{"formula": "Si(110), with one H on each top Si atom, after adsorbing 4.8 HF per nm²", "case": "removal of one surface atom as SiF3(g), 1.25 nm² cell", "xc": "r2SCAN+rVV10", "remark": "not checked against measurements; a rebuilt layer, which a real surface needn't reach; an upper bound", "E_removal (easiest site found, any ligands from the surface) [eV]": 3.02}